InSc4SiC2 (P-6m2), fixed Sc4InGeC2 cell by DFT (PBEsol) => density of states N(E) averaged over approximately EF ± 0.2 eV 0.502 states/eV per atom